| formula | case | functional | remark | relative energy with respect to AbA BcB stacking [meV per unit cell] | vertical separation between the closest atomic planes of neighboring layers [Å] |
|---|---|---|---|---|---|
| bilayer of H-WSTe (S-W-Te from the bottom) midway between AbA BcB and AbA CaC stacking | sites lettered from the bottom, anions in capitals | rev-vdW-DF2 | not checked against measurements; rough, as the gap is nearly or fully closed; sensitive to the choice of valence shells | 26.36 | 3.357 |
| two MoSSe layers stacked halfway between AbA BcB and AbA CaC, the top one Se-Mo-S and the bottom one S-Mo-Se from below | at +4% biaxial strain, sites lettered from the bottom, anions in capitals | r2SCAN+rVV10 | not checked against measurements | 16.09 | 3.349 |